Computed values

| Compound | Space group | Functional | Result | experiment |
|---|---|---|---|---|
| rock-salt ytterbium monosulfide | Fm-3m, #225 | PBE | density 7.548 g/cm³ | density 7.38 g/cm³ |
| N2NbTi | P4/mmm, #123 | PBE | density of states within about 0.2 eV of the Fermi level 0.452 states/eV per atom; mean Fermi velocity 8.082 10⁵ m/s | - |